Simulation summary

Within r²SCAN, ordered Pd₃Ga₀.₅Al₀.₅ (P4/mmm, no. 123) is found to have a formation energy of -0.53 eV per atom.

The 193Ir Mössbauer spectrum of TaWIr₂ (P4/mmm, no. 123) was studied in r²SCAN, where its isomer shift against Ir metal (Ir) equals 0.83 mm/s.

Within r²SCAN, RhPtGe (F4̄3m, no. 216) (remark: metallic, and in good metals electrons carry most of the heat) is found to have a bulk over shear modulus of 3.01, a longitudinal sound speed of 4.80 km/s, a transverse sound speed of 2.30 km/s, a mean sound speed of 2.59 km/s, a Debye temperature of 307 K and a minimum lattice thermal conductivity of 0.83 W/(m K).

LaPtAl₂ (Cmcm, no. 63) was studied in r²SCAN, where its bulk modulus equals 90 GPa.